PBEsol gives the band of the O-H stretch of hydrogen-bonded OH bonded to Ge (mixed with the O-H stretch of hydrogen-bonded OH bonded to Si; the lower in wavenumber of 2 such; one mode per cell) at the reacting site before the step Ge-O-H* + Hf(NMe2)4 → Ge-O-Hf(NMe2)3* + HNMe2 (earlier: GeCl4 binds at O-H and loses Cl as HCl, then H2O replaces the grafted group's Cl with OH, releasing HCl (three times)) on α-cristobalite SiO2(101) with 4.9 single silanols per nm² (1.6 nm² cell) a bond length averaged over the stretching bonds of 1.009 Å. PBEsol predicts that the band of the N-H stretch of NH bonded to three Hf (one mode per cell) at the reacting site after the step N-H* + HfCl4 → N-HfCl3* + HCl on aminated monoclinic HfO₂(001) with 3.8 bridging NH₂ and 3.8 bridging OH per nm² (1.1 nm² cell) (remark: the product may have lower forms) has a bond length averaged over the stretching bonds of 1.026 Å. rev-vdW-DF2 predicts that the band of the W-O stretch of O bonded to Ga and W (mixed with the Ga-O stretch of O bonded to Ga and W; one mode per cell) at the reacting site before the step O-WF5* + H2O → O-WF4(OH)* + HF (earlier: WF6 binds at O-H and loses F as HF) on a-InGaZnO₄ (6.9 OH/nm²) (1.2 nm² cell) (remark: one small patch, and a learned potential made the glass) has a bond length averaged over the stretching bonds of 1.808 Å. rev-vdW-DF2 predicts that the band of the Ge-H stretch of GeH bonded to Ge and two Si (one mode per cell) at the reacting site before the step Br* + H* → HBr(g) (at two bonded surface atoms (Ge-Br and Ge-H)) on H/Si(110) (H-capped everywhere but the reacting site) (1.3 nm² cell) has a bond length averaged over the stretching bonds of 1.552 Å. r²SCAN+rVV10 gives the band of the N-H stretch of hydrogen-bonded NH2 bonded to Hf and Si (one mode per cell) at the reacting site before the step N-HfCl3* + N2H4 → N-HfCl2(NHNH2)* + HCl (earlier: HfCl4 binds at N-H and loses Cl as HCl) on β-Si₃N₄(0001) (NH₂: 6.0 nm⁻², NH: 6.0 nm⁻²) (1.5 nm² cell) a bond length averaged over the stretching bonds of 1.026 Å, a longitudinal Cartesian force constant between the bonded atoms of 36.2 eV/Å² and a hydrogen-bonding distance r(H···Cl) of 2.21 Å. rev-vdW-DF2 predicts that the band of the Hf-O stretch of O bonded to Hf and Zr (one mode per cell) at the reacting site before the step O-H* + O-HfCl3* → (O)2HfCl2* + HCl (earlier: HfCl4 binds at O-H and loses Cl as HCl) on hydroxylated m-ZrO₂(-111) surface at a bridging OH coverage of 4.5 nm⁻² (1.3 nm² cell) has a bond length averaged over the stretching bonds of 1.903 Å.